Simulation summary

[v2-sregTM] L10 NiPt (space group P4/mmm), substitutional W impurity at the Ni site (W_Ni), 1 in 16: density of states within about 0.4 eV of the Fermi level = 1.161 states/eV per atom, spin polarisation near the Fermi level = -45.74 %, net spin moment of the cell = 15.66 μB, largest spin moment on one atom = 0.846 μB
[PBEsol] ordered Ba0.5Sr0.25Ca0.25 (space group F-43m), (110)-oriented surface, 6.6 Å film (remark: doubtful): density of states within about 0.2 eV of the Fermi level = 1.423 states/eV per atom
[r2SCAN] TiMoSe4 (space group Cm), neutral antisite Mo on the Ti sublattice (Mo_Ti), 36-atom cell, from the pure elements (remark: doubtful: it includes the strain energy of another functional's geometry): formation energy = 0.92 eV
[PBEsol] Zr3RuLi2 (space group P4/mmm): elastic constant C33 = 87.60 GPa, elastic constant C44 = 43.25 GPa, Poisson's ratio (Hill average) = 0.325, longitudinal speed of sound in a polycrystal = 4.565 km/s, transverse speed of sound in a polycrystal = 2.324 km/s, elastic Debye temperature = 297.7 K
[r2SCAN+rVV10] VRh3 (space group Pm-3m), Si substituting for Rh, 1 in 24: density of states within about 0.4 eV of the Fermi level = 0.692 states/eV per atom
[PET-OMAD-S (machine-learned potential)] Nb5W2Mo5 (space group C2/m), neutral Nb vacancy (next to 6 Mo, 6 Nb and 2 W), 36-atom cell, from the pure elements: formation energy = 3.59 eV
[HSE06] AgAlSSe (space group I2_12_12_1), substitutional Zn impurity at the Al site (Zn_Al), 1 in 8 (remark: doubtful): net spin moment of the cell = 0.990 μB
[MS0] TlSe-type In0.5Ga0.5Te (space group I4/mcm), substitutional Se impurity at the Ga site (Se_Ga), 1 in 8 (remark: doubtful: it includes the strain energy of another functional's geometry): substitution energy = 2.16 eV
[HSE06] Ba4LaO5 (space group I4), (100)-oriented surface, 4.3 Å film: density of states within about 0.2 eV of the Fermi level = 0.243 states/eV per atom
[HSE06] Ca6ZnGa (space group I4/mmm) (remark: doubtful: it includes the strain energy of another functional's geometry): formation energy = -0.17 eV per atom
[r2SCAN] hafnium nitride (space group P6_3/mmc), (10-10)-oriented surface, 5.4 Å film: density of states within about 0.2 eV of the Fermi level = 0.413 states/eV per atom
[vdW-DF] CoCrS2Br2 (space group P2_1/m), freestanding sheet, 2 layers: largest spin moment on one atom = 2.845 μB
[MACE-MPA-0 (machine-learned potential)] Sr4Ir2Cd3In (space group Cm): formation energy = -0.31 eV per atom
[r2SCAN] CaPdIn2 (space group Cmcm), (001) surface, 3.9 Å film: surface energy = 1.11 J/m²
[TM] Cd5SSeTe3 (space group Cm), (010)-oriented surface, 4.4 Å film: ionization potential = 5.63 eV
[LDA] Ti2CO (space group I4_1/amd): density of states within about 0.4 eV of the Fermi level = 0.388 states/eV per atom
[r2SCAN] MgCd5Hg2Te8 (space group Pm): lattice constant a = 4.349 Å, lattice constant b = 6.071 Å, lattice constant c = 17.22 Å
[DD-PBE0] LaBiO3 (space group P2_1/c), neutral Bi vacancy (V_Bi), 40-atom cell: calculated gap between filled and empty levels = 1.481 eV, net spin moment of the cell = 1 μB, largest spin moment on one atom = 0.223 μB
[SCAN] Sc6Sn2N (space group Fm-3m): density of states within about 0.4 eV of the Fermi level = 1.031 states/eV per atom
[PBEsol] NbRu2Al (space group P4/mmm), (110)-oriented surface, 8.7 Å film: density of states within about 0.2 eV of the Fermi level = 0.551 states/eV per atom
[HSE06+D3(BJ)] WMo2S3Se3 (space group P3m1), neutral Mo vacancy (V_Mo) (next to 3 S and 3 Se), 36-atom cell, from the pure elements (remark: doubtful: it includes the strain energy of another functional's geometry): formation energy = 6.88 eV
[PBEsol] Rb4Fe2S5 (space group P-1), neutral Cu interstitial, 44-atom cell (remark: not the ground state; doubtful): density of states within about 0.4 eV of the Fermi level = 0.364 states/eV per atom, spin polarisation near the Fermi level = 34.79 %, net spin moment of the cell = 22.81 μB, largest spin moment on one atom = 3.133 μB
[HSE06] AgSn5Sb4 (space group I4/mmm), (100)-oriented surface, 6.0 Å film (remark: doubtful: it includes the strain energy of another functional's geometry): surface energy = 0.17 J/m²
[OFR2] CoPd2 (space group Immm): density of states within about 0.2 eV of the Fermi level = 0.827 states/eV per atom, mean Fermi velocity = 3.616 10⁵ m/s, spin polarisation near the Fermi level = -68.15 %, largest spin moment on one atom = 2.068 μB